Computed values

rhombohedral LAO (R3̄c), gallium at an interstitial site (Gaᵢ), in the lowest-energy configuration along its migration path; PBEsol (remark: rough, as the host's stress is far from linear; a rival form or path lies close; not checked against measurements); V_rel (q = +1, E_F = VBM) 22.6 Å^3; ΔV_rel (q = +1, E_F = E_C) 21.4 Å^3
diamond-cubic germanium (Fd3̄m), complex formed by a monovacancy and substitutional phosphorus (V_{Ge}–P_{Ge}), energetically preferred configuration in each charge state; r2SCAN; Ω_rel at q = 0 -20.1 Å^3; lowest (most negative or least positive) strain derivative of the formation energy among defect orientations, (001) biaxial tension, q = 0 91 meV/%; maximum dE_f/dε over defect orientations for biaxial tensile strain in the (001) plane, charge state 0 171 meV/%; rate of change of the formation energy with uniaxial-stress tensile strain along [110], q = 0, lowest value over orientations -1 meV/%; dE_f/dε for uniaxial stress ∥ [110] (ε > 0 in tension, q = 0, max. over orientations) 169 meV/%